Compound	Space group	Method	Result
Nb4VS8	P63/mmc	r²SCAN+rVV10	density ρ 4.84 g/cm^3; decomposition energy (negative if stable) -9 meV atom⁻¹; cohesive energy of the solid 5.75 eV/atom; total DOS at the Fermi energy 0.35 per eV per atom
CoRuO4 (cobalt ruthenium oxide)	Cmmm	r2SCAN	density ρ 6.55 g/cm^3; decomposition energy (negative if stable) -10 meV atom⁻¹; cohesive energy of the solid 4.92 eV/atom; total DOS at the Fermi energy 0.17 per eV per atom
YAl3O6 (yttrium aluminum oxide)	C2/c	r2SCAN	density ρ 4.14 g/cm^3; decomposition energy (negative if stable) 42 meV atom⁻¹; cohesive energy of the solid 6.64 eV/atom
Mn3Sn intermetallic	Fm-3m	r2SCAN	density ρ 7.20 g/cm^3; decomposition energy (negative if stable) 39 meV atom⁻¹; cohesive energy of the solid 3.25 eV/atom; total DOS at the Fermi energy 0.75 per eV per atom
BaTaO3 (barium tantalum oxide)	Pm-3m	r2SCAN	density ρ 8.88 g/cm^3; decomposition energy (negative if stable) 40 meV atom⁻¹; cohesive energy of the solid 6.85 eV/atom; total DOS at the Fermi energy 0.23 per eV per atom
PtAg3 intermetallic	Pm-3m	r2SCAN	density ρ 12.94 g/cm^3; decomposition energy (negative if stable) 27 meV atom⁻¹; cohesive energy of the solid 3.58 eV/atom; total DOS at the Fermi energy 0.30 per eV per atom
Sr2HfRuO6	P21/c	r2SCAN	density ρ 7.10 g/cm^3; decomposition energy (negative if stable) 7 meV atom⁻¹; cohesive energy of the solid 6.17 eV/atom; total DOS at the Fermi energy 0.23 per eV per atom
TiSe3 (titanium selenide)	P2_1/m	optB86b-vdW	density ρ 5.55 g/cm^3; decomposition energy (negative if stable) 8 meV atom⁻¹; total DOS at the Fermi energy 0.25 per eV per atom